Calculated properties

Crystal  Space group  System  Theory  Remark  In-Si bond length (3 nearest Si atoms) [Å]  In–Si bond-stretching stiffness for each of the 3 Si atoms closest to In [eV/Å²]  Interatomic distance r(In–Si) to the 4th closest Si atom [Å]  Spring constant along the line from indium to the 4th closest silicon atom [eV/Å²]
4H-SiC  P63mc  In on C's site, 4H polytype, hexagonal (h) C site, charge +2, 3 unpaired electrons  HSE06  its small supercell probably lowers the symmetry; from a small supercell, whose images affect the defect strongly  2.34  13.3  2.34  12.8